Simulation summary

amorphous In-Ga-Zn oxide (In:Ga:Zn = 3:1:2), O atom (bonded to 1 In and 2 Ga; 2.52 Å from the defect) at interstitial H (charge +1; as a hydroxyl; nearest metals Ga at 2.7 Å, In at 2.8 Å, In at 2.8 Å, In at 2.8 Å and Zn at 2.9 Å); LAK on r2SCAN geometries (remark: such values missed their lab check; a learned potential made the glass; includes a lasting rearrangement of the glass); ¹⁷O quadrupolar coupling constant C_Q 3.97 MHz
LaF3(0001), reaction La* + 3 F* + Hacac(g) → La vacancy + LaF2(acac)(g) + HF(g) at a top La atom (originally bonded to 9 F), 1.33 nm² cell; ωB97M-V//r2SCAN+rVV10 (remark: r2SCAN+rVV10 missed its lab check on which materials etch); overall reaction energy, normalised to the number of atoms removed 5.96 eV
otherwise clean GaAs(001) with the β2(2×4) reconstruction, reaction PH2* → PH* + H* (decomposition of an adsorbed fragment; the group's H moves to a surface As atom that is three or more bonds from its site, and its P atom bonds to a surface Ga atom that is two bonds from its site) at a threefold atom at the trench's edge and the dimer atom that it bears (Ga-PH2 and As-H), 2.55 nm² surface cell; rev-vdW-DF2//r2SCAN+rVV10 (remark: not checked against measurements); reaction energy, E(products) − E(reactants) 0.84 eV
SiHCl3_ads → SiHCl2_ads + Cl_ads step on the Ru/Si-terminated surface of CsCl-type RuSi(110); optB88-vdW//rev-vdW-DF2 (remark: not checked against measurements); reaction energy with each species adsorbed separately -0.92 eV
α-quartz silica (space group P3_221, #154), (N_O + H_i) complex, charge +1, spin 1/2, about C1 symmetry, nucleus: O with 2 Si at 1.58 to 1.62 Å, 2.77 Å from the atom with the most spin; DD-PBE0 on HSE06 geometries; isotropic hyperfine parameter a for ¹⁷O -0.69 MHz; electron–nuclear dipolar coupling constant T for ¹⁷O (A∥ = A_iso + 2T) -3.09 MHz; e²qQ/h for ¹⁷O -5.68 MHz; spin density integrated over the atom's Voronoi cell 0.014 electrons
Ta substituting for Mo at the (112)[1-10] symmetric tilt grain boundary in C11b MoSi2, 4.89 solute atoms per nm²; r²SCAN; shortest Ta–Si interatomic distance 2.61 Å; q_Bader(Ta solute) 1.02 e; segregation-induced normal expansion of the grain boundary, relative to the undecorated boundary 0.10 Å
borophosphosilicate glass (BPSG) with 3 B and 2 P atoms per 14 Si atoms (Si28B6P4O75 cell), reaction Si-O + H2O → Si-OH + H-O of one molecule with one Si-O bond, for one 1.62 Å Si–O bond chosen for its low-energy transition state, attacked Si coordinated by 4 O, leaving O by 2 Si, Si–O–Si angle 133°; PBE0-D3(BJ) on r2SCAN+rVV10 geometries (remark: not checked against measurements; the glass is a bond-switching model); E(pre-reaction complex) − E(empty glass) − E(free molecule) -0.91 eV
adsorbed Ti(NH2) on N/Ti-terminated TiN(100); rev-vdW-DF2; shortest adsorbate-to-substrate Ti–N bond distance 1.87 Å; minimum Ti(ads)-Ti(surf) bond distance 2.80 Å; shortest adsorbate-to-substrate N–Ti bond distance 2.25 Å; d(Ti–N) in the adsorbate 2.01 Å; length of the longest N-H bond within the adsorbed species 1.03 Å